## intergranular diffusion of Al along the Σ9 (114)[1-10] symmetric tilt boundary in fcc Cu
r²SCAN results
remark: this method missed its lab check; may depend on the cell's width
E_m(Al_i) along [22-1], interstitial or interstitialcy: 0.71 eV